Q: What does r2SCAN+rVV10 give for a neutral tin vacancy in orthorhombic SnAg₂Se₂S (Cmc2₁, #36) (in the tin-rich limit)?
A: The change of net moment is 0.0 μB.

Task: estimate the r2SCAN result for a neutral Ge vacancy in BaAg2GeS4 (I-42m) (Ge-rich).
Answer: change of net moment 0.0 μB